low-density amorphous structure of InGaZnO4 at 5.53 grams per cubic centimetre, Zn atom (bonded to 4 O; 2.76 Å from the defect) at interstitial H (charge -1; as a hydroxyl; nearest metals Ga at 2.6 Å, Ga at 2.7 Å, Zn at 2.8 Å, In at 2.9 Å and In at 3.0 Å) / r2SCAN meta-GGA (remark: not checked against measurements; a learned potential made the glass; metals trap two of the electrons, and in HSE06 such forms are almost never as stable as charge +1; includes a lasting rearrangement of the glass; without the cell's charged background, about 0.2 eV higher per unit of positive charge; with the core hole its sign may differ) / initial-state Zn 1s core-level shift (CLS) from the mean Zn binding energy in the defect-free film: 0.29 eV / initial-state ΔBE(Zn 1s) vs. the same atom without the defect: 0.07 eV